DFT results

Q: What does SCAN+rVV10 give for a neutral Ir-on-Ge antisite (4-fold site) in La2Ir4RhGe3 (space group P-4m2) (30-atom cell, from the pure elements) (remark: doubtful: it includes the strain energy of another functional's geometry)?
A: The defect formation energy is 2.07 eV.